Ca₂O₄Pd [Pbam], native Pd interstitial, reservoirs: phases into which the host would decompose by r2SCAN with HSE06 band edges -> defect formation energy of the +2 charge state for EF at the valence band edge 1.95 eV, defect formation energy of the +1 charge state for EF at the valence band edge 2.65 eV, defect formation energy of the 0 charge state for EF at the valence band edge 4.12 eV
wadeite (K₂O₉Si₃Zr), Tm incorporated on the K sublattice, growth conditions giving the lowest defect formation energy by r2SCAN with HSE06 band edges (remark: further charges may be stable) -> defect formation energy of the +2 charge state for EF at the valence band edge -5.96 eV, defect formation energy of the +1 charge state for EF at the valence band edge -0.83 eV, defect formation energy of the 0 charge state for EF at the valence band edge 5.12 eV
CdGeP₂ chalcopyrite, P on the Cd site, growth conditions giving the lowest defect formation energy by r2SCAN with HSE06 band edges -> defect formation energy of the -3 charge state for EF at the valence band edge 6.89 eV
C₃N₆Sc₂ [R3̄c], Zr incorporated on the Sc sublattice, reservoirs: phases into which the host would decompose by r2SCAN with HSE06 band edges (remark: further charges may be stable) -> defect formation energy of the +1 charge state for EF at the valence band edge -1.85 eV, defect formation energy of the 0 charge state for EF at the valence band edge 1.89 eV, defect formation energy of the -1 charge state for EF at the valence band edge 5.46 eV, defect formation energy of the -2 charge state for EF at the valence band edge 9.73 eV